Simulation summary

Formula, Space group, Theory, Cell volume per atom [Å3/atom]
Cu3Na5O6, C2, r²SCAN, 13.6
Cu2Rh5Li7B4, Cmmm, r²SCAN, 11.9